We ran PET-OMat-S (machine-learned potential) on lead zirconium titanium oxide (Pb2ZrTiO6) (space group #107) (remark: doubtful: the cell and its end members may not have kept one structure) and found that its energy of mixing ΔE_mix (reference states: PbTiO3 and PbZrO3, both in space group P4mm) is 11.02 meV per atom.